Calculated properties

Q: What does HISS give for the ordered PbS0.6Te0.4 (010) surface in R-3m, rhombohedral (8.7 Å thin film)?
A: The calculated band gap is 1.8 eV.

Task: estimate the r2SCAN meta-GGA result for a (110) thin film of YMnAu4 (thickness ≈ 8 Å, Pd substituted for the outermost Au).
Answer: magnetic moment 0.8 μB per atom

Q: What does HSE06 hybrid DFT give for the NbMoN (100) surface in P4/nmm, tetragonal (9.2 Å thin film) (remark: doubtful: it includes the strain energy of another functional's geometry)?
A: The surface energy is 3.3 J/m².

Q: What does MS0 give for Si substituting for C in CdC2O4 in P21/c (1 in 8) (remark: doubtful: it includes the strain energy of another functional's geometry)?
A: The substitution energy is -2.1 eV.

Q: What does r2SCAN+rVV10 give for the V4W3Cr (110) surface in P4/mmm, tetragonal (8.5 Å thin film)?
A: The surface energy is 3.4 J/m².

Q: What does sX-LDA give for TiRhAs in Pnma, orthorhombic (remark: doubtful: the average over energy may be far from the value at the Fermi level itself, and can even change the other way)?
A: The density of states within about 0.4 eV of the Fermi level is 0.291 states/eV per atom.

Task: estimate the SevenNet-l3i5 (machine-learned potential) result for Ti4SnN2O in P-6m2, hexagonal.
Answer: shear modulus (Hill average) 72.51 GPa, Young's modulus (Hill average) 192.0 GPa, elastic constant C11 289.6 GPa, elastic constant C12 129.5 GPa, elastic constant C13 122.3 GPa and elastic constant C33 306.0 GPa

Q: What does BEEF-vdW give for the ordered AlP0.5Sb0.5 (110) surface in I-42d, tetragonal (6.2 Å thin film)?
A: The electron affinity is 5.1 eV.

Task: estimate the HSE06 hybrid DFT result for the Au3In4Bi3 (11-20) surface in P3m1, trigonal (4.4 Å thin film) (remark: doubtful).
Answer: calculated band gap 0.4 eV

Q: What does HSE06 hybrid DFT give for CdHg2Zn2Se5 in Imm2?
A: The calculated band gap is 0.8 eV.

Task: estimate the DFT (PBEsol) result for TiTaCN in R3m, rhombohedral.
Answer: density of states within about 0.4 eV of the Fermi level 0.328 states/eV per atom

Q: What does HSE06 hybrid DFT give for a neutral cobalt antisite on the molybdenum site (CoMo) (site 1 of 2) in MoRuRhCo in Pm, monoclinic (32 atoms/cell)?
A: The density of states within about 0.4 eV of the Fermi level is 0.456 states/eV per atom, the spin polarisation near the Fermi level is 1.17 %, the net spin moment of the cell is 14.69 μB and the largest spin moment on one atom is 2.379 μB.